Simulation summary

formula  space group  system  functional  remark  result  expt.
Hf2NbSb  P4/mmm  Ti substituting for Nb, 1 in 8  r2SCAN+SOC  -  ΔE$_{sub}$ 0.13 eV  -
Ba2AuN (barium gold nitride)  R3m, no. 160  (11-20) face, 7.9 Å thick film  r²SCAN  -  surface formation energy 0.36 J/m²  -
CaMg$_{2}$S$_{3}$  Immm  neutral Ca vacancy, 30-site supercell  r²SCAN  doubtful: the moment doesn't fit the electron count, so bands are partly filled on this k-mesh  total spin moment per cell 1.343 Bohr magnetons; max. atomic spin moment m$_{s}$ 0.145 Bohr magnetons  -
Ge$_{2}$SbTe$_{4}$  P-1  I substitutional on Te (5-fold site), 1 out of 20  r²SCAN  doubtful: it includes the strain energy of another functional's geometry  ΔE$_{sub}$ -0.62 eV  -
TiW  R3  neutral Ti vacancy (12-fold site), W-rich limit, 32-atom supercell  HSE  doubtful: it includes the strain energy of another functional's geometry  ΔE$_{f}$ 3.29 eV  -
Mg$_{2}$Si  P4/nmm  neutral interstitial O atom, Mg-rich limit, 24-atom supercell  vdW-DF  doubtful: it includes the strain energy of another functional's geometry  ΔE$_{f}$ -3.62 eV  -
ordered Hf$_{0.5}$Ti$_{0.5}$O$_{2}$  Pnc2  -  GW (G0W0 from HSE06)  -  theoretical largest energy gap near the Fermi level 5.436 eV; theoretical gap between the highest occupied and lowest unoccupied levels 5.436 eV  Hf0.5Ti0.5O2 (orthorhombic, Pbcn): optical gap 3.42 eV (film, annealed, indirect allowed transition, XPS Hf:Ti 0.38:0.62, optical absorption)
Sc$_{4}$InGaN$_{6}$  Pmm2  neutral Sc vacancy (site 4 of 4), 24-site supercell  rSCAN  doubtful: the moment doesn't fit the electron count, so bands are partly filled on this k-mesh  total spin moment per cell 2.158 Bohr magnetons; max. atomic spin moment m$_{s}$ 0.308 Bohr magnetons  -
ZrVO$_{4}$  C2/m  neutral O vacancy (site 1 of 4), 36-atom supercell, referenced to the pure elements  r²SCAN  -  ΔE$_{f}$ 5.64 eV  -
RbNa$_{2}$SbO$_{4}$ (100) surface  I-42m  slab thickness = 5.9 Å  HSE  -  average nearest-neighbor distance 2.072 Å; slab thickness d between the centres of the outermost atoms 4.810 Å; minimum distance between any two atoms 1.857 Å  -
RhIn$_{2}$ (111) surface  Fm-3m  slab thickness = 3.6 Å  HISS  -  WF 4.20 eV  -
Ti$_{2}$Co (001) surface  I4/mmm  slab thickness = 9.5 Å  HSE  -  total magnetic moment per atom 0.52 Bohr magnetons per atom  -
ZnAlAsSe (11-20) surface  R3m  slab thickness = 8.0 Å  HSE  -  average nearest-neighbor distance 2.410 Å; slab thickness d between the centres of the outermost atoms 6.554 Å; minimum distance between any two atoms 2.374 Å  -
In$_{2}$Al$_{4}$AsSb$_{5}$  P1  neutral Al vacancy (site 3 of 4), 24-atom supercell, referenced to the pure elements  MACE-MPA-0 (machine-learned potential)  -  ΔE$_{f}$ 1.60 eV  -
CaZnGa$_{3}$ (100) surface  I-4m2  slab thickness = 4.2 Å  HSE  -  theoretical band gap 0.00 eV  -
RhPt$_{2}$B (100) surface  Pmmn  slab thickness = 8.3 Å  r²SCAN  -  average nearest-neighbor distance 2.037 Å; slab thickness d between the centres of the outermost atoms 6.741 Å; minimum distance between any two atoms 1.924 Å  -
MoMn$_{2}$Ga (110) surface  Fm-3m  slab thickness = 4.1 Å  BEEF-vdW  doubtful  WF 4.49 eV  -
ScGeTaO6  P42nm  -  r²SCAN  -  unit-cell edge length a 4.649 Å; lattice parameter c 9.135 Å  -
Mg$_{2}$Si$_{2}$P$_{3}$As  C2  Te substitutional on P (site 2 of 2), 1 out of 12  GGA-PBEsol  -  ΔE$_{sub}$ 1.25 eV  -
NbRuRhAl  -  slab cut parallel to the (110) plane, roughly 8 Å in thickness, outermost Al sites occupied by Cu  TM  -  WF 4.58 eV  -
half-Heusler NaCdAs (110) surface  -  slab thickness = 18.4 Å  HSE  -  electron affinity χ 3.35 eV  -
Hf$_{3}$N$_{2}$O$_{3}$  Cm  Se substitutional on N (site 1 of 4), 1 out of 8  PET-OMat-S+D3(BJ) (machine-learned potential)  -  ΔE$_{sub}$ 3.40 eV  -
In3Au6Bi2Sb  Cm  -  r²SCAN  -  V/N 24.0 Å^3/atom  -
Mn$_{3}$Ir$_{3}$Co$_{3}$Pb$_{2}$Si  Imm2  -  MACE-MPA-0 (machine-learned potential)  doubtful: it relaxed to a cell whose proportions differ from the given one's by over 8%  bulk modulus 175 GPa  -
Zn3In  Cmcm  (001) surface, 8.4 Å film  HSE  -  DOS within ~0.2 eV of E$_{F}$ 0.260 states/eV per atom  -
SrCu2Al3  Cmcm  neutral Al vacancy (7-fold site), 24-atom cell, from the pure elements  r²SCAN  -  ΔE$_{f}$ 1.87 eV  -
BaSr3Si8  P-3m1  -  r²SCAN  -  E$_{f}$ -0.42 eV atom⁻¹  -
Fr$_{2}$VOF$_{5}$ (100) surface  I4mm  slab thickness = 12.7 Å  HISS+SOC  -  theoretical band gap 5.51 eV  -
Rh$_{5}$PdSe$_{8}$  F222  I substitutional on Se (next to 1 Pd and 3 Rh), 1 out of 16  GGA-PBEsol  -  DOS within ~0.4 eV of E$_{F}$ 0.532 states/eV per atom  -
Ti$_{2}$TaW$_{2}$Mo$_{4}$ (100) surface  C2/m  slab thickness = 12.7 Å  r²SCAN  -  DOS within ~0.2 eV of E$_{F}$ 0.842 states/eV per atom  -
L21 Co$_{2}$MnGa  -  Cr substitutional on Co, 1 out of 16  MACE-MPA-0 (machine-learned potential)  -  ΔE$_{sub}$ 0.58 eV  -
CeCuAl  P-62m  -  rev-vdW-DF2  -  DOS within ~0.2 eV of E$_{F}$ 2.591 states/eV per atom; degree of spin polarisation around E$_{F}$ 55.01 %; max. atomic spin moment m$_{s}$ 0.436 Bohr magnetons  -